Q: What does DFT-PBEsol give for Au_Co in Fe7Co (Pmmm) (1 out of 4)?
A: The lattice constant a is 2.807 Å, the lattice constant b is 3.986 Å, the lattice constant c is 7.989 Å, the mean distance from the doped site to its 8 nearest neighbours is 2.537 Å and the change in volume per atom is 2.386 %.